DFT results

When a neutral Zn-on-Hg antisite defect (ZnHg) (next to 3 Se and 1 Te) in rhombohedral ordered Hg0.5Zn0.5Se0.5Te0.5 (R3m, no. 160) (32-atom simulation cell, with respect to the elemental phases) is calculated with MACE-MPA-0 (machine-learned potential), the energy of formation is -0.77 eV.
We ran DFT-LDA on Ge-site As (AsGe) (next to 5 Ge, 2 Mo and 3 Ti) in orthorhombic titanium molybdenum germanide (TiMo2Ge6) (C222, no. 21) (1/24 substitution) and found that its average DOS within approximately ±0.4 eV of the Fermi level is 0.417 states/eV per atom.